Formula  Space group  Case  Method  Coherence (tunnelling) conductivity normalised to total κL at 300 K (BTE, MLIP force constants) [%]  Relative contribution of four-phonon processes to the scattering of heat-carrying modes at 300 K, from the Boltzmann transport equation with a machine-learned potential [%]  Λ50 at 300 K (phonon BTE, MLIP) [nm]  κph(300 K) along a from Boltzmann transport with a machine-learned force field [W/m·K]  Lattice thermal conductivity κb at 300 K from BTE calculations with an ML potential [W/m·K]  c-axis phonon thermal conductivity κph at T = 300 K (Boltzmann transport equation, MLFF) [W/m·K]
Li2CuAs  F-43m  temperature: 300  Boltzmann equation in PET-MAD, on a structure that the potential relaxed and DFT didn't  9.34  14.6  7.8  2.80  2.80  2.80
KLaTaVO6  Pc  temperature: 300  Boltzmann equation in PET-OMat, on a structure that the potential relaxed and DFT didn't  28.20  6.4  15.2  2.03  2.20  2.18
strontium orthogermanate (Sr2GeO4)  P2_1/c  temperature: 300  Boltzmann equation in PET-MAD, on a structure that the potential relaxed and DFT didn't  23.00  7.0  12.2  1.92  2.56  1.60
MnGeB2O6  P312  temperature: 300  Boltzmann equation in PET-MAD, on a structure that the potential relaxed and DFT didn't  1.35  2.7  41.8  17.87  17.87  14.61